DFT results

When Nb10Ga6C in #162 is calculated with r2SCAN meta-GGA, the 4d orbital population per Nb atom (occupied states) is 4.2, the DOS-weighted average of E − E_F over occupied Nb 4d states is -2.09 eV, the 4s orbital population per Ga atom (occupied states) is 1.0, the DOS-weighted average of E − E_F over occupied Ga 4s states is -6.82 eV, the 4p orbital population per Ga atom (occupied states) is 2.3 and the DOS-weighted average of E − E_F over occupied Ga 4p states is -2.48 eV.